HCHO(ad) → HCO(ad) + H(ad) on Cp/Mo(110) (Cp precoverage 2.3 × 10¹⁴ cm⁻²), 1.75 nm² cell by harmonic transition-state theory on r2SCAN+rVV10//rev-vdW-DF2 (remark: the same calculation in rev-vdW-DF2 missed its lab check on clean surfaces' barriers; any barrier to entering the layer is left out) -> log10 of the reactive sticking coefficient at 300 °C, neglecting site blocking by the layer 0.0
elementary step HCOOH* → CHOH* + O* on the Ru(10-15) surface precovered by 2.4 Me-amd nm⁻², 1.69 nm² cell, Me-amd: N,N'-dimethylacetamidinate by harmonic transition-state theory on optB88-vdW//rev-vdW-DF2 (remark: the same calculation in rev-vdW-DF2 missed its lab check on clean surfaces' barriers; any barrier to entering the layer is left out) -> log10 of the reactive sticking coefficient at 300 °C, neglecting site blocking by the layer -2.6
reaction Ir(cod)(Cp)* → Ir(cyclo[CCH2CH2CHCHCH2CH2CH])(Cp)* + H* on Ir(211) precovered with 5.5 H per nm², 1.82 nm² cell, cod: 1,5-cyclooctadiene by harmonic transition-state theory on r2SCAN+rVV10//rev-vdW-DF2 (remark: the same calculation in rev-vdW-DF2 missed its lab check on clean surfaces' barriers; the barrier may be far too high, as the path may not begin at the reactant's lowest pose; may be too fast, as any rise to the separated fragments isn't counted) -> log10 of the reactive sticking coefficient at 300 °C, neglecting site blocking by the layer 0.0